First-principles data

Compound  Space group  Case  Functional  Density of states within about 0.4 eV of the Fermi level [states/eV per atom]
intermetallic ScCo2In  #123  -  TASK  0.416
B2 RuAl  -  lithium incorporated on the aluminum sublattice (Li_{Al}), substituted fraction x = 1/16  WC  0.830